- O1 V1 (Pmmn), element: O: harmonic phonons (r2SCAN+U, with PBEsol+U's Born charges) single-axis r.m.s. atomic displacement √⟨u²⟩ of O at T = 0 K (r2SCAN with Hubbard U) 0.0517 angstrom, single-axis r.m.s. atomic displacement √⟨u²⟩ of O at T = 298 K (r2SCAN with Hubbard U) 0.067 angstrom